Computed values

r2SCAN gives WFeB(210) surface (Pnma) (outermost layer B, subsurface W) a work function of 4.94 eV.